Calculated properties

According to r²SCAN+D3(BJ), HfTeSCl2 (Cm) has a hole mass (harmonic mean over directions) of 0.643 m_e, a median energy of the optical transitions of 4.631 eV and an energy of mixing from HfS2Cl2 and HfTe2Cl2 in the C2/m structure of 4.237 meV/atom.
According to r²SCAN+D3(BJ), Ba2SrB2O6 (C2/m) (remark: doubtful) has a hole mass (harmonic mean over directions) of 1.933 m_e.
According to DFT-r2SCAN, AgInTeSe (Pc) has a hole mass (harmonic mean over directions) of 0.195 m_e and an energy of mixing from AgInSe2 and AgInTe2 in the Pna21 structure of 8.591 meV/atom.
At the rVV10 level, a sheet of GaSF (Pnnm) (1 layer) shows a hole mass (harmonic mean over directions) of 0.726 m_e.
At the DFT-r2SCAN level, Mg3S2Se (Cm) shows a hole mass (harmonic mean over directions) of 0.707 m_e.
At the rVV10 level, YClBr2 (C2/m) shows a hole mass (harmonic mean over directions) of 1.364 m_e, a shear modulus (Hill average) of 5.85 GPa, a Young's modulus (Hill average) of 15.15 GPa and a Poisson's ratio (Hill average) of 0.295.
At the WC level, GaBiV2O8 (P-1) (remark: doubtful) shows a hole mass (harmonic mean over directions) of 1.451 m_e.
At the DFT-PBEsol level, Ca2Bi2SbPO8 (Cm) (remark: doubtful) shows a hole mass (harmonic mean over directions) of 3.055 m_e.
According to rev-vdW-DF2, a 2D sheet of BiSbSe2Te (R3m) (1 layer) has a hole mass (harmonic mean over directions) of 0.467 m_e.
At the DFT-PBEsol level, NaAlSn2O6 (R3) shows a hole mass (harmonic mean over directions) of 3.076 m_e, a shear modulus (Hill average) of 83.99 GPa, a Young's modulus (Hill average) of 213.1 GPa, an elastic constant C11 of 276.8 GPa, an elastic constant C12 of 115.3 GPa and an elastic constant C13 of 87.41 GPa.
At the r²SCAN+D3(BJ)-ATM+SOC level, Rb3LuSc2Po6 (C2/m) (remark: doubtful: the gap is so narrow that the bands may be inverted) shows a hole mass (harmonic mean over directions) of 0.140 m_e.
At the r²SCAN+rVV10 level, Pb2GeBr6 (P-31m) shows a hole mass (harmonic mean over directions) of 0.953 m_e, a shear modulus (Hill average) of 7.41 GPa, a Young's modulus (Hill average) of 19.38 GPa, an elastic constant C11 of 35.72 GPa, an elastic constant C12 of 13.10 GPa and an elastic constant C13 of 10.25 GPa.
At the DFT-PBEsol level, InTaOBr4 (C2) shows a hole mass (harmonic mean over directions) of 0.464 m_e.
According to DFT (LDA), Na2HgSnSe4 (I-4) has a hole mass (harmonic mean over directions) of 0.430 m_e.
According to r²SCAN+rVV10, AgSnCl3 (R-3) has a hole mass (harmonic mean over directions) of 1.629 m_e.
At the mBEEF level, ordered In0.5Ga0.5S (Cm) shows a hole mass (harmonic mean over directions) of 0.438 m_e.
At the DFT-PBEsol level, LiMgCl2Br (P2_1/m) (remark: doubtful) shows a hole mass (harmonic mean over directions) of 1.458 m_e.
At the LMBJ level, SiSbTe3 (R-3) shows a hole mass (harmonic mean over directions) of 0.429 m_e.
According to rVV10, a 2D sheet of CdI2 (cadmium(II) iodide) (R-3m) (4 layers) has a hole mass (harmonic mean over directions) of 0.669 m_e.
At the DFT-r2SCAN level, MgAg2SnTe3Se (Cm) shows a hole mass (harmonic mean over directions) of 0.196 m_e and an energy of mixing from MgAg2SnTe4 and MgAg2SnSe4 in the I-42m structure of 6.026 meV/atom.
According to DFT-r2SCAN, BaBiLiSSe2 (Cmcm) has a hole mass (harmonic mean over directions) of 0.382 m_e.
According to r²SCAN+D3(BJ), a 2D sheet of W4MoS6Te4 (Cm) (2 layers) has a hole mass (harmonic mean over directions) of 2.134 m_e.
At the DFT-PBEsol level, CsLiCdO2 (C2/m) (remark: doubtful) shows a hole mass (harmonic mean over directions) of 2.077 m_e.
According to DFT-r2SCAN, CsRbSrSe2O8 (R3m) (remark: doubtful) has a hole mass (harmonic mean over directions) of 7.855 m_e.